Calculated properties

At the DD-r2SCAN level, the C_i defect in monoclinic HfO2 (total magnetic moment 1 μB for q = -3 and 0 μB for q = -4, metastable configuration at q = -4) (remark: one charge is never the lowest (negative U); the same atoms are lower as another defect; such barriers missed their lab check, and real ones can be far lower) shows a classical barrier to electron trapping by the defect in charge state -3, from configuration-coordinate curves of 0.02 eV and a nonradiative electron capture barrier in the Marcus approximation, charge state -3 before capture of 0.00 eV.